Calculated properties

WC gives a neutral C interstitial defect in ordered Sc$_{7}$Hf$_{0.5}$Ti$_{0.5}$ (Amm2) (32-atom cell, from the pure elements) (remark: doubtful: it includes the strain energy of another functional's geometry) an E$_{f}$ of -1.5 eV.
optB88-vdW gives a neutral S vacancy defect (site 1 of 2) in La$_{5}$AgS$_{8}$ (I-4) (28-atom cell, from the pure elements) (remark: doubtful: it includes the strain energy of another functional's geometry) an E$_{f}$ of 3.4 eV.
r²SCAN predicts that a neutral Mg vacancy defect (next to 12 Mg) in Mg$_{14}$ZnGa (P-6m2) (48-atom cell, from the pure elements) (remark: doubtful) has an E$_{f}$ of 0.7 eV.
BEEF-vdW predicts that a neutral Mg vacancy in MgTaRh2 (I4/mmm) (32-atom cell, from the pure elements) (remark: doubtful: it includes the strain energy of another functional's geometry) has an E$_{f}$ of 1.7 eV.
r2SCAN+SOC gives a neutral Mo vacancy (site 1 of 2) in Ti2SiMoC4 (P3m1) (48-atom cell, from the pure elements) (remark: doubtful: it includes the strain energy of another functional's geometry) an E$_{f}$ of 2.2 eV.
HSE gives a neutral Ag-on-Pd antisite (next to 6 Ag, 4 Pd and 2 Sn) in Pd6Ag5Sn (P2/m) (24-atom cell, from the pure elements) (remark: doubtful: it includes the strain energy of another functional's geometry) an E$_{f}$ of 0.6 eV.
SevenNet-0 (machine-learned potential) predicts that a neutral Al-on-Hf antisite (site 2 of 5) in Hf12ZrAl3 (P4/mmm) (32-atom cell, from the pure elements) has an E$_{f}$ of -0.4 eV.
HSE gives a neutral P-on-As antisite in Ba$_{3}$As$_{2}$P (P-62m) (36-atom cell, from the pure elements) (remark: doubtful: it includes the strain energy of another functional's geometry) an E$_{f}$ of 0.2 eV.
GGA-PBEsol gives a neutral Sc vacancy defect in ScPd$_{5}$In$_{2}$ (I4/mmm) (32-atom cell, from the pure elements) an E$_{f}$ of 4.9 eV.
r²SCAN gives a neutral Ta-on-W antisite (8-fold site) in Ta$_{5}$W$_{4}$Pd (P4/mmm) (40-atom cell, from the pure elements) an E$_{f}$ of 0.1 eV.
HSE predicts that a neutral Si vacancy defect (site 3 of 3) in Y$_{2}$Co$_{4}$Si$_{3}$P (P4mm) (40-atom cell, from the pure elements) (remark: doubtful: it includes the strain energy of another functional's geometry) has an E$_{f}$ of 3.0 eV.
PET-MAD-S 1.6 (machine-learned potential) gives a neutral H interstitial defect in LaGaSe$_{2}$ (Pmn2$_{1}$) (32-atom cell, from the pure elements) an E$_{f}$ of 0.2 eV.
GGA-PBEsol predicts that a neutral C interstitial defect in Ni$_{2}$Cu$_{3}$Al$_{3}$ (P-62m) (24-atom cell, from the pure elements) has an E$_{f}$ of 2.2 eV.
HSE gives a neutral Pt vacancy defect (site 1 of 5) in Mg$_{4}$Pt$_{5}$Sn$_{6}$ (Cm) (45-atom cell, from the pure elements) (remark: doubtful: it includes the strain energy of another functional's geometry) an E$_{f}$ of 2.4 eV.
rMS-RPBEl predicts that a neutral F interstitial defect in ordered BiSbSe$_{1.5}$Te$_{1.5}$ (C2/m) (30-atom cell, from the pure elements) (remark: doubtful: it includes the strain energy of another functional's geometry) has an E$_{f}$ of -1.4 eV.
r²SCAN gives a neutral H interstitial in La7Ir3 (P63mc) (40-atom cell, La-rich) an E$_{f}$ of -0.9 eV.